ZGP in #21; vdW-DF3-opt2 (remark: doubtful: the gap is so narrow that the bands may be crossed or inverted); calculated band gap 0.08 eV; vs measured: ZnGeP2 (I-42d): band gap 2.1 eV (single crystal, 300 K)
Cs2Rb2Au2AsP in Pm; HSE06 (remark: doubtful: it includes the strain energy of another functional's geometry); energy of mixing from CsRbAuP and CsRbAuAs in the Ama2 structure -0.015 meV/atom
NaLiAu2F8 in #12, +1.2% biaxial strain in the (001) plane; PBEsol; energy relative to the unstrained cell 0.818 meV/atom; mean in-plane stress, positive in tension 0.733 GPa
MgGeZn2O4 in #25; DD-r2SCANH; calculated band gap 3.37 eV
aluminum monotelluride in #225; TM; volume 23.8 Å³/atom
VMoTaO6 in #102; MACE-MPA-0 (machine-learned potential) (remark: not the ground state); shear modulus (Hill average) 82.36 GPa; Young's modulus (Hill average) 218.8 GPa; elastic constant C11 263.5 GPa; elastic constant C12 181.7 GPa; elastic constant C13 163.9 GPa; elastic constant C33 381.9 GPa
La3YAl4S12 in #6; r²SCAN; static permittivity 22.8
Nb3AlCN in #164; PET-OMAD-S (machine-learned potential) (remark: without LO-TO splitting); top optical phonon 628 cm-1